First-principles data

KBaSb [F-43m]
functional: the relaxation of a second structure type (r2SCAN)
computed functional's gap in the ZrBeSi-type form: 0.69 eV